Computed values

With r2SCAN+rVV10, we obtain for the reaction Si-O + HCl → Si-Cl + H-O of one molecule with one Si-O bond in fluorosilicate glass (SiOF) with 7% F (modelled as Si36F8O68) (at one 1.62 Å bond picked for a low transition state, with the attacked Si bonded to 4 O, and the leaving O to 2 Si at an angle of 131° to the bond) (remark: the glass is a bond-switching model) a zero-point energy correction to the pre-reaction complex energy (relative to the free gas and the empty glass) of 0.05 eV and a ZPE correction to ΔE$_{rxn}$ (relative to the separated gas molecule and glass) of 0.14 eV.